Calculated properties

1. PtNbGe (Pnma), (001) face, 3.7 Å thick film: r²SCAN near-Fermi-level density of states (DOS, window half-width ≈ 0.2 eV) 0.735 states/eV per atom
2. In6Te2Se3S (P3m1), Pb on the In site (Pb_In) (site 6 of 6), 1/18 substitution: PBEsol+D3 (remark: doubtful: it includes the strain energy of another functional's geometry) ΔE_sub 1.13 eV
3. PtHf2S2Se4 (Cm): rev-vdW-DF2 E_f -1.07 eV/atom
4. BaSb2B2O7 (R32), As on the Sb site (As_Sb), 1/8 substitution: r²SCAN ΔE_sub -0.07 eV
5. Y5ScAl4 (P4/mmm), (110) surface, 10.1 Å film: r2SCAN+SOC (remark: doubtful: it includes the strain energy of another functional's geometry) surface energy 1.15 J m⁻²
6. SnZnCu2SSe3 (P1), Br on the S site (Br_S), 1/4 substitution: r²SCAN length of lattice vector a 5.673 Å, b 5.670 Å, c lattice constant 6.964 Å, mean distance between the dopant and its 4 nearest neighbours 2.710 Å, lattice volume change on a per-atom basis 2.637 %
7. Al2Sc6O (Fm-3m): SevenNet-0 (machine-learned potential) Hill-averaged shear modulus GH 36.76 GPa, VRH Young's modulus 98.26 GPa, elastic stiffness constant C11 128.2 GPa, elastic stiffness constant C12 86.31 GPa, elastic stiffness constant C44 53.55 GPa, maximum zone-centre vibrational frequency of the computational cell 359.4 cm-1
8. Ni4ZnAl (C2/m), (100) surface, 7.6 Å film: HSE06 calculated bandgap energy 0.00 eV
9. Al6NiCu4Co (P2/m): PBEsol cell volume per atom 12.4 Å³ per atom
10. NbRu3Ge2 (P4/mmm): HSE06 calculated bandgap energy 0.00 eV
11. Al3CuNi, (11-20)-oriented film, ca. 8 Å thick: vdW-DF2 work function 4.52 eV
12. WV2O6 (P42/mnm), (100) surface, 4.6 Å film: r²SCAN surface energy 1.15 J m⁻²